DFT results

| crystal | method | conduction-band offset (In0.0625Al0.9375N minus Al0.625Ga0.375N) [eV] | calculated band gap of Al0.625Ga0.375N [eV] | calculated band gap of In0.0625Al0.9375N [eV] |
|---|---|---|---|---|
| AlxGa1−xN (x = 0.625)/InxAl1−xN (x = 0.0625) heterojunction, (0001) orientation, at the in-plane lattice constant of AlN | HSE06 with spin–orbit coupling | 0.173 | 4.69 | 4.97 |